Calculations on tetragonal copper aluminum ditelluride (110) covered by cubic cadmium sulfide (110) with r2SCAN+rVV10 with dielectric-dependent hybrid r2SCAN band edges (remark: this method missed its lab check) yield a conduction band discontinuity ΔEc (positive if higher in CdS) of -1.37 eV. With r2SCAN+rVV10 with HSE06 band edges, we obtain for cubic bismuth silicon oxide (100) covered by orthorhombic lanthanum borate (101) a valence band discontinuity ΔEv (positive if higher in LaBO3) of -0.72 eV. Calculations on trigonal erbium oxyselenide (0001) covered by rhombohedral aluminum fluoride (10-11) with r2SCAN+rVV10 with HSE06 band edges (remark: 4f levels left out) yield a valence band discontinuity ΔEv (positive if higher in AlF3) of -6.01 eV and a conduction band discontinuity ΔEc (positive if higher in AlF3) of 1.76 eV. Calculations on GaAs/In0.25Al0.75P on AlAs0.8125P0.1875(110) with HSE06+SOC yield a conduction band discontinuity ΔEc (positive if higher in In0.25Al0.75P) of -0.055 eV, a valence band discontinuity ΔEv (positive if higher in GaAs) of 0.894 eV, a computed band gap of GaAs of 1.340 eV and a computed band gap of In0.25Al0.75P of 2.179 eV. With r2SCAN+rVV10 with HSE06 band edges, we obtain for cubic cadmium selenide (100) covered by tetragonal copper indium telluride (001), coincidence cell 2 (remark: not checked against measurements) a valence band discontinuity ΔEv (positive if higher in CuInTe2) of 1.11 eV and a conduction band discontinuity ΔEc (positive if higher in CuInTe2) of 0.55 eV. Calculations on tetragonal BST50(110) [perovskite (100)] covered by cubic manganese selenide (100) with r2SCAN+rVV10 with HSE06 band edges yield a valence band discontinuity ΔEv (positive if higher in MnSe) of 3.05 eV and a conduction band discontinuity ΔEc (positive if higher in MnSe) of 1.94 eV. Calculations on hafnium oxide with a largely disordered ScV metal gate, with 2 O/nm² at the interface with r2SCAN with HSE06 band edges (remark: a learned potential made the glass; doubtful) yield a p-type SBH of 4.562 eV. With HSE06, we obtain for tetragonal cadmium tin phosphide (101) covered by tetragonal copper indium diselenide (101), coincidence cell 2 (remark: this method missed its lab check) a valence band discontinuity ΔEv (positive if higher in CuInSe2) of -0.12 eV and a conduction band discontinuity ΔEc (positive if higher in CuInSe2) of -0.58 eV.